{"formula": "Sc4O5", "sg": "I4/m", "xc": "r2SCAN", "unscreened plasma frequency [eV]": 4.22, "Fermi velocity vF (rms) [×10⁵ m/s]": 4.92, "interconnect figure of merit ρλ [×10⁻¹⁶ Ω m²]": 14.2, "minimum plasma energy ħω_p [eV]": 3.59, "ωp,max [eV]": 5.26, "ρλ along the most favorable axis [×10⁻¹⁶ Ω m²]": 9.55}
{"formula": "Sc2RuSn2", "sg": "C2/m", "xc": "r2SCAN", "unscreened plasma frequency [eV]": 2.70, "Fermi velocity vF (rms) [×10⁵ m/s]": 3.76, "interconnect figure of merit ρλ [×10⁻¹⁶ Ω m²]": 27.7, "minimum plasma energy ħω_p [eV]": 1.73, "ωp,max [eV]": 3.79, "ρλ along the most favorable axis [×10⁻¹⁶ Ω m²]": 15.6}